DFT results

Compound; Symmetry; Case; Functional; Remark; Result
Ca2SnO4; Pbam; +3% biaxial strain in the (001) plane, other dimensions held; DFT (r2SCAN); -; "energy relative to the unstrained cell 20.24 meV/atom; mean in-plane stress, positive in tension 8.057 GPa"
Hf2ZrTiO8; Pm; +3% uniaxial strain along [001]; PET-MAD-S 1.6 (machine-learned potential); -; "energy relative to the unstrained cell 0.135 meV/atom; uniaxial stress, positive in tension 0.598 GPa"
BaPbSn2O6; Amm2; +1% biaxial strain in the (001) plane, other dimensions held; DFT (r2SCAN); -; "energy relative to the unstrained cell 2.641 meV/atom; mean in-plane stress, positive in tension 3.320 GPa"
α-PbO2-type SnO2; Pbcn; -4.5% biaxial strain in the (100) plane; DFT (r2SCAN); doubtful: two programs disagree under PBEsol; energy relative to the unstrained cell 40.20 meV/atom
BaPbTi2O6; Amm2; +2.4% uniaxial strain along [010]; SCAN; -; "energy relative to the unstrained cell 3.978 meV/atom; uniaxial stress, positive in tension 4.840 GPa"
Sn6GeSi3; R3m; +3% biaxial strain in the (0001) plane, other dimensions held; DFT (r2SCAN); -; "energy relative to the unstrained cell 19.17 meV/atom; mean in-plane stress, positive in tension 3.394 GPa"
orthorhombic SrCuO2; -; -1.2% uniaxial strain along [001]; CHGNet 0.3.0 (machine-learned potential); -; "energy relative to the unstrained cell 0.813 meV/atom; uniaxial stress, positive in tension -1.502 GPa"
K2UO4; I4/mmm; +3% biaxial strain in the (100) plane, other dimensions held; MACE-MPA-0 (machine-learned potential); -; "energy relative to the unstrained cell 12.54 meV/atom; mean in-plane stress, positive in tension 3.231 GPa"
ZrTiSe2H2Br2; R3m; -2.25% biaxial strain in the (0001) plane; rev-vdW-DF2; -; "energy relative to the unstrained cell 11.62 meV/atom; mean in-plane stress, positive in tension -4.729 GPa"
TaSiGe; P3112; -2.4% uniaxial strain along [0001], other dimensions held; PET-OMAD-S (machine-learned potential); -; "energy relative to the unstrained cell 10.67 meV/atom; uniaxial stress, positive in tension -9.823 GPa"
CePt4In; F-43m; -2% biaxial strain in the (001) plane; hybrid DFT (HSE06); -; "energy relative to the unstrained cell 12.13 meV/atom; mean in-plane stress, positive in tension -5.446 GPa"
WTiSi2; Pmn21; -3.6% biaxial strain in the (010) plane, other dimensions held; PET-MAD-S 1.6 (machine-learned potential); doubtful: it relaxed to a cell whose proportions differ from the given one's by over 8%; "energy relative to the unstrained cell 56.36 meV/atom; mean in-plane stress, positive in tension -19.11 GPa"
ordered In0.5Al0.5Te; Cm; +3% uniaxial strain along [100]; SevenNet-l3i5 (machine-learned potential); -; "energy relative to the unstrained cell 2.871 meV/atom; uniaxial stress, positive in tension 0.912 GPa"
TiTaCu5Pt; Pmm2; -3.6% biaxial strain in the (001) plane, other dimensions held; DFT (r2SCAN); doubtful; energy relative to the unstrained cell 45.44 meV/atom
L12 TiCo3; Pm-3m; +1.5% uniaxial strain along [111]; PET-OMat-S (machine-learned potential); -; "energy relative to the unstrained cell 2.485 meV/atom; uniaxial stress, positive in tension 4.626 GPa"
trizinc diantimonide; C2/m; +2.4% biaxial strain in the (010) plane; DFT (LDA); -; "energy relative to the unstrained cell 9.246 meV/atom; mean in-plane stress, positive in tension 2.629 GPa"
magnesium hexafluorotitanate; P-31c; +3% uniaxial strain along [0001], other dimensions held; DFT (PBEsol); -; "energy relative to the unstrained cell 3.379 meV/atom; uniaxial stress, positive in tension 2.934 GPa"
NaRhF6; R-3; +1% biaxial strain in the (0001) plane; DFT (r2SCAN); doubtful: the cell may not be fully relaxed; energy relative to the unstrained cell -0.166 meV/atom
In6GaBi; P4/mmm; +1.5% biaxial strain in the (100) plane; DFT (PBEsol); doubtful; energy relative to the unstrained cell 1.561 meV/atom
Fe2Co2Pd3; R3m; +2.4% biaxial strain in the (0001) plane; MACE-MPA-0 (machine-learned potential); -; "energy relative to the unstrained cell 12.14 meV/atom; mean in-plane stress, positive in tension 5.669 GPa"
Au5Sn; R32; +3% shear strain between [0001] and [1-100]; PET-OMAD-S (machine-learned potential); -; "energy relative to the unstrained cell 0.687 meV/atom; shear stress 0.553 GPa"
TiCuB; P-3m1; -1.5% biaxial strain in the (0001) plane; DFT (PBEsol); -; "energy relative to the unstrained cell 5.401 meV/atom; mean in-plane stress, positive in tension -4.922 GPa"
Hg2Zn3S2Te3; R3m; +3% uniaxial strain along [1-100], other dimensions held; DFT (PBEsol); -; "energy relative to the unstrained cell 5.117 meV/atom; uniaxial stress, positive in tension 2.149 GPa"
potassium tetrachloroplumbate(II); C2/m; -0.8% biaxial strain in the (001) plane; DFT (r2SCAN); -; "energy relative to the unstrained cell 0.542 meV/atom; mean in-plane stress, positive in tension -0.232 GPa"